According to r2SCAN meta-GGA, Pd_i migration in α-Al2O3 (space group R-3c) (path: the lowest for long-range travel within one plane, charge 0) (remark: not checked against measurements) has a migration barrier at a hydrostatic volume change of -1.5% of 1.708 eV, a migration barrier at a hydrostatic volume change of +1.5% of 1.492 eV, a migration barrier at -2% biaxial strain in the (001) plane of 1.591 eV, a migration barrier at +2% biaxial strain in the (001) plane of 1.572 eV, a migration barrier at -1% strain under uniaxial stress along [100] in the most favourable orientation of 1.584 eV and a migration barrier at +1% strain under uniaxial stress along [100] in the most favourable orientation of 1.554 eV.
At the scalar-relativistic r²SCAN level, the Ru–Sb pair (neutral atoms, isolated) (lowest electronic state found) shows a highest occupied orbital energy (0.35 Å apart) of -4.60 eV, a highest occupied orbital energy (0.4 Å apart) of -4.78 eV, a highest occupied orbital energy (0.45 Å apart) of -4.16 eV, a highest occupied orbital energy (0.5 Å apart) of -3.84 eV, a highest occupied orbital energy (0.6 Å apart) of -3.76 eV and a highest occupied orbital energy (0.7 Å apart) of -2.22 eV.
At the r²SCAN+rVV10 level, 6-atom Co cluster on the Ru(0001) surface (lowest heaped or upright form) (remark: the program warned about an electronic state) shows a shortest Co-Co distance within the cluster of 2.23 Å, a shortest distance to a surface Ru atom of 2.44 Å, a net Bader charge on the cluster of 0.66 e, a net Hirshfeld spin moment on the cluster of 12.6 μB and an adhesion energy against the free cluster frozen in this shape (positive if bound) of 13.13 eV.
At the optB88-vdW//r²SCAN+rVV10 level, the reaction Si-H* + MoO2Cl2 → Si-Cl* + MoHO2Cl on Si(110) covered by a monolayer of hydrogen (one atom bound to each uppermost Si) (1.25 nm² cell) (remark: r2SCAN+rVV10 missed its lab check on barriers) shows an activation barrier (from the adsorbed state) of 1.32 eV and a transition-state energy (relative to the separated reactants) of 0.87 eV.
According to transition-state theory on optB88-vdW//r²SCAN+rVV10, the reaction MoO2Cl2 → MoO2Cl* + Cl* at a full inhibitor layer of N,N-dimethylaniline (bound by PhNMe2 → C8H10N* + ½ H2; 2.0 per nm²), less one molecule per cell, on bare Mo(110) surface (1.54 nm² cell, gas at 10 Pa) (remark: not checked against measurements; a lower path may exist; from a constrained structure, not a true saddle; its electronic state is in doubt; the top may be a constrained point on the way into the layer; with estimated vibrations) has a log10 of the net rate per site in s⁻¹, ignoring competing reactions (250 °C) of -19.1, a log10 of the net rate per site in s⁻¹, ignoring competing reactions (400 °C) of -11.8 and a log10 of the net rate per site in s⁻¹, ignoring competing reactions (550 °C) of -7.1.
According to ωB97M-V//ωB97X-D3(BJ), gaseous GeH3(SH) (name: (sulfanyl)germane) (remark: not checked against measurements; the ion is at best metastable) has an adiabatic electron affinity of -0.14 eV and an anion vertical detachment energy of 1.50 eV.
According to ωB97X-D3(BJ), gaseous Ta(SH)5 (name: pentakis(sulfanyl)tantalum) has a zero-point energy of 1.309 eV.
At the r²SCAN+rVV10 level, the etch step (*O)3SiF + SF4(g) → (*O)2SiF2 + *OSF3 (SF4 breaking the Si-O back bond) on SiO2(101) surface in the α-cristobalite phase with a silanol number of 4.9 OH/nm² (single silanols) (1.63 nm² cell) shows a calculated gap of the thin slab with its surface states (before the step) of 6.68 eV, a calculated gap of the thin slab with its surface states (at the transition state) of 4.77 eV and a calculated gap of the thin slab with its surface states (with the products adsorbed) of 5.45 eV.
According to r²SCAN with semicore states, an O atom (bonded to 3 In and 1 Zn at 1.95 to 2.25 Å) in low-density amorphous structure of InGaZnO4 at 4.75 grams per cubic centimetre (defect-free, quenched sample 3) (remark: such values missed their lab check; a learned potential made the glass) has a quadrupole coupling C_Q of ¹⁷O of 2.72 MHz.
At the rev-vdW-DF2 level, the transition state for diffusion of S into the Al(111) surface (2.0 S atoms/nm², between its most stable site on the surface and that up to 2.15 Å deep) shows a vibrational frequency of S in the fixed host (lower of two modes across the path) of 132 cm⁻¹ and a vibrational frequency of S in the fixed host (higher of two modes across the path) of 242 cm⁻¹.
At the r²SCAN+rVV10//rev-vdW-DF2 level, H2O/Ir(211) (remark: the same calculation in rev-vdW-DF2 missed its lab check on binding energies) shows a harmonic free energy of adsorption at 10 Pa (200 °C) of 0.16 eV, a harmonic free energy of adsorption at 10 Pa (300 °C) of 0.36 eV and a harmonic free energy of adsorption at 10 Pa (400 °C) of 0.56 eV.
According to optB88-vdW//rev-vdW-DF2, SiCl2/Rh(211) (remark: the same calculation in rev-vdW-DF2 missed its lab check; some starts fell apart, so it may be short-lived) has an adsorption energy (negative if bound) of -3.71 eV and a formation energy (against HCl(g), SiH4(g) and H2(g)) of -3.96 eV.